Simulation summary

reactant complex of the gas-phase abstraction Pt(CH3)2(cod) + F → Pt(cyclo[CH2CH2CHCHCH2CHCHCH])(CH3)2 + HF, doublet; cod: 1,5-cyclooctadiene by ωB97X-D3(BJ) -> entropy difference ΔS vs. free reactants (298 K, 1 bar) -117.6 J/(mol K), bond length d_Pt–F of the additional bond between the two reacting species 2.11 Å, bond order (Mayer) of the additional Pt···F bonding interaction between the reactants 0.66, Hirshfeld charge of the first reactant fragment 0.37 e, net spin population on the first reactant fragment 0.77
reactant complex (RC) for the ligand-exchange reaction SnCl2 + Ga(CH3)3 → Sn(CH3)Cl + Ga(CH3)2Cl in the gas phase, total electron spin 0 by ωB97X-D3(BJ) -> entropy difference ΔS vs. free reactants (298 K, 1 bar) -155.0 J/(mol K), bond length d_Sn–Ga of the additional bond between the two reacting species 2.86 Å, bond order (Mayer) of the additional Sn···Ga bonding interaction between the reactants 0.25, Hirshfeld charge of the first reactant fragment -0.05 e
reactant complex of the gas-phase ligand exchange MoO2(acac)2 + Al(CH3)2Cl → MoO2(acac)Cl + Al(acac)(CH3)2, singlet; acac: acetylacetonate by ωB97X-D3(BJ) (ωB97X-V for some structures) -> entropy difference ΔS vs. free reactants (298 K, 1 bar) -199.0 J/(mol K)
product complex of the gas-phase abstraction Al(CH3CH(CH3)O)(CH3)2 + NH2 → Al(CH3CH(CH2)O)(CH3)2 + NH3, multiplicity: doublet by ωB97X-D3(BJ) -> entropy difference ΔS vs. free reactants (298 K, 1 bar) -153.4 J/(mol K), bond length d_Al–N of the additional bond between the two reacting species 2.07 Å, bond order (Mayer) of the additional Al···N bonding interaction between the reactants 0.50, Hirshfeld charge of the first reactant fragment -0.14 e, net spin population on the first reactant fragment 0.98
reactant-side complex (gas-phase protolysis, Ru(NH2)Cl3 + NH3 → Ru(NH2)2Cl2 + HCl), total electron spin 0 by ωB97X-D3(BJ) -> entropy difference ΔS vs. free reactants (298 K, 1 bar) -156.0 J/(mol K), Hirshfeld charge of the first reactant fragment -0.23 e
reactant complex (RC) for the ligand-exchange reaction WH(O)F3 + AlH3 → WH2(O)F2 + AlH2F in the gas phase, total electron spin 0 by ωB97X-D3(BJ) -> entropy difference ΔS vs. free reactants (298 K, 1 bar) -156.7 J/(mol K), bond length d_W–Al of the additional bond between the two reacting species 2.83 Å, bond order (Mayer) of the additional W···Al bonding interaction between the reactants 0.23, bond length d_O–Al of the additional bond between the two reacting species 1.82 Å, bond order (Mayer) of the additional O···Al bonding interaction between the reactants 0.72, Hirshfeld charge of the first reactant fragment -0.05 e
product complex for the gas-phase ligand-exchange reaction HfCl4 + In(CH3)3 → Hf(CH3)Cl3 + In(CH3)2Cl, total electron spin 0 by ωB97X-D3(BJ) -> entropy difference ΔS vs. free reactants (298 K, 1 bar) -152.8 J/(mol K), bond length d_Cl–In of the additional bond between the two reacting species 2.59 Å, bond order (Mayer) of the additional Cl···In bonding interaction between the reactants 0.42, Hirshfeld charge of the first reactant fragment -0.15 e
the reactant complex of the gas-phase abstraction Ru(cymene)(chd) + CH3 → Ru(cyclo[C(CH(CH3)2)CHCHC(CH2)CHCH])(chd) + CH4, doublet; chd: 1,3-cyclohexadiene, cymene: p-cymene by ωB97X-D3(BJ) -> entropy difference ΔS vs. free reactants (298 K, 1 bar) -104.0 J/(mol K), Hirshfeld charge of the first reactant fragment -0.01 e, net spin population on the first reactant fragment 0.03
product complex of the gas-phase ligand exchange W((CH3)3CN)2(N(CH3)2)2 + Si2H6 → WH((CH3)3CN)2(N(CH3)2) + CH3N(CH3)SiH2SiH3, total electron spin 0 by ωB97X-D3(BJ) -> entropy difference ΔS vs. free reactants (298 K, 1 bar) -208.6 J/(mol K), Hirshfeld charge of the first reactant fragment 0.02 e
pre-reactive complex in the gas-phase reaction of PtCl2(CO)2 with CH3C(O)OH forming Pt(CH3C(O)O)Cl(CO)2 and HCl, total electron spin 0 by ωB97X-D3(BJ) -> entropy difference ΔS vs. free reactants (298 K, 1 bar) -147.4 J/(mol K), Hirshfeld charge of the first reactant fragment 0.04 e
product complex for the gas-phase ligand-exchange reaction W(CH3)6 + AlCl3 → W(CH3)5Cl + Al(CH3)Cl2, total electron spin 0 by ωB97X-D3(BJ) -> entropy difference ΔS vs. free reactants (298 K, 1 bar) -186.3 J/(mol K), bond length d_W–Cl of the additional bond between the two reacting species 2.68 Å, bond order (Mayer) of the additional W···Cl bonding interaction between the reactants 0.47, Hirshfeld charge of the first reactant fragment 0.04 e
the reactant complex of the gas-phase oxidative addition Mo(C6H6)(CO)2 + H2O → MoH(C6H6)(OH)(CO)2, singlet by ωB97X-D3(BJ) -> entropy difference ΔS vs. free reactants (298 K, 1 bar) -127.7 J/(mol K), Hirshfeld charge of the first reactant fragment -0.18 e
reactant complex of the gas-phase abstraction Ni(EtCp)2 + F → Ni(cyclo[C(CHCH3)CHCHCHCH])(EtCp) + HF, multiplicity: doublet by ωB97X-D3(BJ) -> entropy difference ΔS vs. free reactants (298 K, 1 bar) -132.0 J/(mol K), bond length d_Ni–F of the additional bond between the two reacting species 1.78 Å, bond order (Mayer) of the additional Ni···F bonding interaction between the reactants 0.76, Hirshfeld charge of the first reactant fragment 0.34 e, net spin population on the first reactant fragment 0.95
an intermediate of the gas-phase ligand exchange NbF5 + Ga(CH3)3 → Nb(CH3)F4 + Ga(CH3)2F, singlet, with both the old and the new bonds by ωB97X-D3(BJ) -> entropy difference ΔS vs. free reactants (298 K, 1 bar) -172.8 J/(mol K), Hirshfeld charge of the first reactant fragment -0.11 e
the reactant complex of the gas-phase ligand exchange Al(C2H5)2(CH3) + Al(CH3)3 → Al(C2H5)(CH3)2 + Al(C2H5)(CH3)2, singlet by ωB97X-D3(BJ) -> entropy difference ΔS vs. free reactants (298 K, 1 bar) -200.4 J/(mol K), length of the additional Al–Al bond between the two reactants 2.56 Å, Mayer bond order for the extra Al-Al bond linking the two reactants 0.23, bond length d_C–Al of the additional bond between the two reacting species 2.12 Å, bond order (Mayer) of the additional C···Al bonding interaction between the reactants 0.56, Hirshfeld charge of the first reactant fragment 0.00 e
product complex for the gas-phase ligand-exchange reaction Nb(CH3)3F2 + Al(CH3)3 → Nb(CH3)4F + Al(CH3)2F, total electron spin 0 by ωB97X-D3(BJ) -> entropy difference ΔS vs. free reactants (298 K, 1 bar) -193.9 J/(mol K), bond length d_F–Al of the additional bond between the two reacting species 1.82 Å, bond order (Mayer) of the additional F···Al bonding interaction between the reactants 0.60, Hirshfeld charge of the first reactant fragment 0.01 e